1. orthorhombic Cu1 Na1 S2 Se1 Zr1 [Cmcm]: r²SCAN formation enthalpy -1.4 eV/atom
2. monoclinic Ca3 In2 Si4 [C2/m]: r²SCAN formation enthalpy -0.3 eV/atom
3. tetragonal Bi1 Ca2 Sn2 [P4/mbm]: r²SCAN+rVV10 formation enthalpy -0.7 eV/atom
4. CaTh(BO3)2 [R-3]: r²SCAN formation enthalpy -3.3 eV/atom
5. trigonal F9 Ni1 Rb3 Zn2 [P-3m1]: r²SCAN+U formation enthalpy -2.8 eV/atom
6. orthorhombic Ca1 Co2 F8 Mg1 [Cmmm]: r²SCAN+U formation enthalpy -3.2 eV/atom
7. monoclinic Cu3 Pt2 Zn1 [P21/m]: r²SCAN formation enthalpy -0.3 eV/atom
8. Zr6VRh5 [Immm]: r²SCAN formation enthalpy -0.7 eV/atom
9. triclinic C16H34N6O4S2 [P-1]: r²SCAN+rVV10 formation enthalpy -0.2 eV/atom
10. KLiCeI5 [C2/c]: r²SCAN+U formation enthalpy -1.6 eV/atom
11. orthorhombic Ga1 Sc3 Zn1 [Cmcm]: r²SCAN formation enthalpy -0.4 eV/atom
12. triclinic Br1 I1 Se2 Zr1 [P-1]: r²SCAN+rVV10 formation enthalpy -1.2 eV/atom